DFT results

Within optB88-vdW//rev-vdW-DF2, NH₃ adsorbed on Ru/Si-terminated CsCl-type RuSi(110) precovered with 10.3 Si per nm² (slab area 0.97 × 10⁻¹⁴ cm² per cell) (remark: the same calculation in rev-vdW-DF2 missed its lab check on clean surfaces) is found to have an adsorption energy, with more negative values meaning stronger binding of -0.82 eV and a coverage-induced change in adsorption energy from the clean surface (positive if weaker) of 0.15 eV.